Calculated properties

When the Σ89 (850)[001] symmetric tilt grain boundary in fcc Cu is calculated with r2SCAN meta-GGA, the shortest copper-copper distance is 2.26 angstrom.